| compound | symmetry | method | phonon-limited resistivity at 300 K along the best direction in r2SCAN [μΩ cm] | ratio of the highest to the lowest resistivity by direction in r2SCAN | phonon-limited resistivity at 77 K by Ziman's formula in r2SCAN [μΩ cm] | rise of the phonon-limited resistivity with temperature at 300 K in r2SCAN [% per K] | Drude lifetime of the electrons at 300 K in r2SCAN [fs] | plasma energy in r2SCAN [eV] |
|---|---|---|---|---|---|---|---|---|
| BaPtN | P42/mmc | r²SCAN | 4.22 | 42.45 | 0.95 | 0.429 | 42.4 | 4.29 |
| MoCoP2 | P63/mmc | r²SCAN | 22.42 | 1.36 | 3.47 | 0.39 | 9.1 | 4.45 |